Computed values

Q: What does DFT-r2SCAN give for tetragonal V3Cr5 intermetallic (P4/mmm, tetragonal)?
A: The lattice parameter a is 2.868 Å, the cell length c is 11.56 Å, the ρ is 7.206 g/cm^3, the average nearest-neighbour interatomic distance is 2.464 Å, the shortest bond length from V to its first coordination sphere is 2.488 Å and the longest V–neighbour distance in the first coordination sphere is 2.529 Å.

Q: What does r2SCAN+SOC give for tetragonal lithium rhodium silicide (LiRhSi2) (P4/nmm, tetragonal)?
A: The atomic volume is 14 Å3/atom.

Q: What does LAK give for hexagonal rubidium potassium arsenide (Rb2KAs) (P63/mmc, hexagonal) (remark: doubtful: it includes the strain energy of another functional's geometry)?
A: The formation enthalpy is -0.4 eV per atom.

Q: What does PBEsol+DMFT give for orthorhombic vanadium iron carbide (VFe2C) (Pna21, orthorhombic)?
A: The largest long-lived d-shell local moment in the paramagnetic state is 0.420 μB, the max. instantaneous d moment is 1.817 μB and the ratio of the quasiparticle effective mass to the band mass is 1.497.